First-principles data

crystal  space group  functional  formation energy from the elements [eV/atom]
BaMgPbTe3  P21/m  r2SCAN+rVV10  -1.16
BiLiSSe  R3m  DFT-r2SCAN  -0.83
BaCuSe4Te2  I-42m  r2SCAN+rVV10  -0.64
PScTe  Pmm2  r2SCAN+rVV10  -1.06
As4HfNi2Pt2Zr2  Pm  DFT-r2SCAN  -0.88
Ba2TbInSe5  Cmc21  r2SCAN+rVV10  -1.94
BaGa2Zn2  P4/nmm  DFT-r2SCAN  -0.37
AlBrLa  R-3m  r2SCAN+rVV10  -1.32
OScY2Zr  P4/mmm  DFT-r2SCAN  -1.19
At2NaRb  R-3m  r2SCAN+rVV10  -1.37
PuNiC2  Amm2  DFT-r2SCAN  -0.23
BiPt9Sn2  P4/mmm  DFT-r2SCAN  -0.24